{"compound": "Fe-Co compound Fe6Co", "space_group": "I4/mmm", "system": "(101) facet, slab thickness = 8.3 Å", "method": "DFT (r2SCAN)", "calculated electronic band gap [eV]": 0.00}
{"compound": "Sr-Pt-Zn compound SrPt2Zn3", "space_group": "P6/mmm", "system": "Sr-site La, substitution level 1/6", "method": "TM", "remark": "doubtful: it includes the strain energy of another functional's geometry", "substitutional energy [eV]": -0.73}
{"compound": "nickel bismuth selenide NiBiSe", "space_group": "P2_13", "method": "TM", "remark": "doubtful: it includes the strain energy of another functional's geometry", "formation enthalpy [eV/atom]": -0.27}
{"compound": "Nb-Ru-Rh-Al compound NbRu2RhAl2", "space_group": "P4mm", "system": "(110) facet, slab thickness = 8.6 Å", "method": "DFT (LDA)", "remark": "doubtful: it includes the strain energy of another functional's geometry", "surface energy [J/m2]": 2.42}
{"compound": "magnesium scandium selenide Mg4ScSe5", "space_group": "I4/mmm", "system": "(100) facet, slab thickness = 7.7 Å", "method": "r2SCAN+SOC", "calculated electronic band gap [eV]": 0.00}
{"compound": "Zr-In compound ZrIn3", "system": "(100) surface slab, thickness: approx. 11 Å", "method": "hybrid DFT (HSE06)", "density of states N(E) averaged over approximately E_F ± 0.2 eV [states/eV per atom]": 0.579}
{"compound": "VNi2Si3", "space_group": "P-4m2", "system": "neutral Si vacancy (site 3 of 3), 24-atom cell", "method": "PBEsol+DMFT", "maximum PM-phase persistent d-shell moment [Bohr magnetons]": 0.876, "maximum short-time (τ = 0) d-shell moment [Bohr magnetons]": 2.038}
{"compound": "Al4Se3S2", "space_group": "C2/m", "method": "DFT (r2SCAN)", "mean nearest-neighbour (NN) distance of aluminum for a coordination number of 6 [angstrom]": 2.583}
{"compound": "(100)-oriented HfSeTe surface", "space_group": "F-43m", "system": "slab thickness = 9.7 Å", "method": "hybrid DFT (HSE06)", "valence band maximum below the vacuum level [eV]": 5.30}
{"compound": "Y4ZnSe3", "space_group": "I4/mmm", "system": "S substituting for Se (site 1 of 2), 1 in 12", "method": "hybrid DFT (HSE06)", "density of states N(E) averaged over approximately E_F ± 0.4 eV [states/eV per atom]": 0.368}
{"compound": "C14 Laves phase ScTc2", "method": "DFT (PBEsol)", "formation enthalpy [eV/atom]": -0.28}
{"compound": "PdGa3", "system": "(100) film, about 8 Å thick", "method": "SCAN+rVV10", "remark": "doubtful", "density of states N(E) averaged over approximately E_F ± 0.2 eV [states/eV per atom]": 0.310}